Simulation summary

[r2SCAN meta-GGA] In2CdLi in P4/mmm, (2 1 2) slab: vacuum work function = 3.89 eV
[r2SCAN meta-GGA] WO3 in P2_12_12_1: crystallographic density Dx = 7.12 g/cm3, ΔE vs. competing phases = -47 meV/atom, cohesive energy (E_coh) = 6.43 eV per atom [measured: WO3 (P21/c): density = 7.16 g/cm³ (specific gravity), cohesive energy = 2439.8 kJ/mol (atomisation enthalpy at 298 K)]